Formula; Symmetry; Case; Functional; Remark; Result
gersdorffite-P213 (NiAsS); -; Va_{Ni}^×, 24 atoms/cell; PBEsol+DMFT; -; "maximum dynamically screened moment of a d shell in the paramagnetic state 0.161 Bohr magnetons; instantaneous d-shell moment (maximum over sites) 1.057 Bohr magnetons"
Ba3HfFe2O9; P-3m1; neutral O vacancy (next to 2 Fe), 30-atom cell; PBEsol+DMFT; -; "maximum dynamically screened moment of a d shell in the paramagnetic state 4.415 Bohr magnetons; instantaneous d-shell moment (maximum over sites) 4.481 Bohr magnetons"
monoclinic TaRuSi; No. 11; -; PBEsol+DMFT; -; "maximum dynamically screened moment of a d shell in the paramagnetic state 0.101 Bohr magnetons; instantaneous d-shell moment (maximum over sites) 1.473 Bohr magnetons; quasiparticle mass enhancement 1.078"
tetragonal TaMnPt2(100) slab; No. 139; 7.7-Å-thick slab; PBEsol+DMFT; -; "maximum dynamically screened moment of a d shell in the paramagnetic state 4.006 Bohr magnetons; instantaneous d-shell moment (maximum over sites) 4.081 Bohr magnetons"
ilmenite NiTiO3; No. 148; Sc_{Ti}, sublattice concentration 1/8; PBEsol+DMFT; not the ground state; "maximum dynamically screened moment of a d shell in the paramagnetic state 1.838 Bohr magnetons; instantaneous d-shell moment (maximum over sites) 1.888 Bohr magnetons"
monoclinic FePd3Au(001) slab; No. 15; 4.5-Å-thick slab; PBEsol+DMFT; -; "maximum dynamically screened moment of a d shell in the paramagnetic state 3.050 Bohr magnetons; instantaneous d-shell moment (maximum over sites) 3.129 Bohr magnetons"
monoclinic Ti5CrN6(010) slab; No. 12; 13.3-Å-thick slab; PBEsol+DMFT; not the ground state; "maximum dynamically screened moment of a d shell in the paramagnetic state 1.611 Bohr magnetons; instantaneous d-shell moment (maximum over sites) 2.244 Bohr magnetons"
Heusler TaCo2Al; -; Ru_{Co}, sublattice concentration 1/16; PBEsol+DMFT; -; "maximum dynamically screened moment of a d shell in the paramagnetic state 0.722 Bohr magnetons; instantaneous d-shell moment (maximum over sites) 1.497 Bohr magnetons"
FeRhS4; P21/c; -; PBEsol+DMFT; -; "maximum dynamically screened moment of a d shell in the paramagnetic state 0.394 Bohr magnetons; instantaneous d-shell moment (maximum over sites) 1.592 Bohr magnetons"
triclinic FePO4; No. 2; Va_{O}^× (site 3 of 4), 36 atoms/cell; PBEsol+DMFT; -; "maximum dynamically screened moment of a d shell in the paramagnetic state 4.754 Bohr magnetons; instantaneous d-shell moment (maximum over sites) 4.777 Bohr magnetons"
rhombohedral Mn3Sn2(10-11) slab; No. 166; 8.9-Å-thick slab; PBEsol+DMFT; not the ground state; "maximum dynamically screened moment of a d shell in the paramagnetic state 1.818 Bohr magnetons; instantaneous d-shell moment (maximum over sites) 2.631 Bohr magnetons"
trigonal In5AlP2As4; No. 156; Ti_{In} (site 2 of 5), dopant: Ti, 20%; PBEsol+DMFT; -; "maximum dynamically screened moment of a d shell in the paramagnetic state 0.561 Bohr magnetons; instantaneous d-shell moment (maximum over sites) 1.586 Bohr magnetons"